Calculated properties

When an O atom (bonded to H and P; accepting an H bond from O, donating an H bond to O; one of 2 alike) of intact adsorbed BuPO3H2 on dried amorphous SiO2 substrate with exposed, strained silicon sites and 1.4 × 10¹⁴ free OH groups per cm² (adsorbate coverage of 0.69 per nm²) is calculated with r2SCAN ΔSCF on r2SCAN+rVV10 geometries (remark: not checked against measurements; one small patch, and a learned potential made the glass; the surface is metastable, as it has a lower form; at best metastable, as a reacted form is lower), the core-level O 1s binding-energy shift (relative to O bonded to H and P in gaseous BuPO3H2) is -0.01 eV, the initial-state part of the O 1s shift (relative to O bonded to H and P in gaseous BuPO3H2) is 1.23 eV and the final-state (screening) part of the O 1s shift (relative to O bonded to H and P in gaseous BuPO3H2) is -1.24 eV.
We ran HSE06 on the Mg-vacancy pair (MgZn–VO) in monoclinic InGaZnO4 (P2/m, no. 10) (ordered cation arrangement, O site bonded to 3 In and 1 Zn at 2.12 Å on average, net magnetization 0 μB (q = +2), 1 μB (q = +1)) (remark: one charge is never the lowest (negative U); the pair isn't bound at some charges; such values missed their lab check) and found that its relaxation energy (charge +2, from the geometry of charge +1) is 1.03 eV, its Huang Rhys factor (charge +2, from the geometry of charge +1) is 48, its effective phonon energy (charge +2, along the +2/+1 configuration coordinate) is 17 meV, its effective phonon energy (charge +1, along the +2/+1 configuration coordinate) is 16 meV and its emission width at 0 K (hole capture at charge +1) is 0.41 eV.